Computed values

Fe3AlH (Pm-3m); GGA-PBEsol; largest spin polarisation along any direction of a current that phonons alone scatter 36 %